BaCaO6Zr2 (Amm2) by MACE-MPA-0 (machine-learned potential) (remark: without LO-TO splitting) -> top optical phonon 757 cm⁻¹
Pb2SeTe (R-3m) by DFT-PBE -> lattice constant a 4.510 Å, lattice constant c 22.10 Å, density 7.947 g/cm³, mean distance to the nearest neighbour 3.157 Å, shortest distance from Se to its first shell of neighbours 3.123 Å, longest distance from Se to its first shell of neighbours 3.123 Å
BaSrHfSnO6 (P42/m) by DFT-PBEsol (remark: doubtful: it includes the strain energy of another functional's geometry) -> energy of formation -2.87 eV per atom
HfN3NbTi (P3m1) by RPBE -> density of states within about 0.2 eV of the Fermi level 0.387 states/eV per atom
CuAu-ordered AsGa2Sb, biaxially strained by +1.6% in the (110) plane, cell otherwise fixed by DFT-PBE -> mean distance to the nearest neighbour 2.597 Å, shortest distance from Sb to its first shell of neighbours 2.680 Å, longest distance from Sb to its first shell of neighbours 2.680 Å
SnSiGe2 (R-3m), +1.5% biaxial strain in the (0001) plane by DFT-PBE -> strain normal to the (0001) plane -0.818 %
O8TiZr3 (C222), (100) biaxial strain, ε = -0.75% by DFT-PBEsol -> energy relative to the unstrained cell 0.958 meV/atom, mean in-plane stress, positive in tension -1.342 GPa
PbSnSTe (Cm) by DFT-PBEsol -> energy of formation -0.40 eV per atom